Compound; System; Functional; Remark; Net Al growth per cycle (100 °C) [atoms/nm²]; Net Ru growth per cycle (100 °C) [atoms/nm²]
thermal ALD of RuAl on Al-terminated RuAl(100) from Ru(EtCp)2, then Al(N(CH3)2)3, then H2; doses: 10 Pa for 2 s then 100 Pa for 10 s then 100 Pa for 10 s, with 5 s purges; a mean-field microkinetic model on rev-vdW-DF2 (worse than guessing on published processes); "this model missed its lab check; depends on steps whose barriers are unknown; the model has no sink for the precursor's carbon, so any that stays limits growth; no growth of RuAl, with solid C favoured; that may be false, as this functional puts deposition too far uphill"; 0.00; 0.00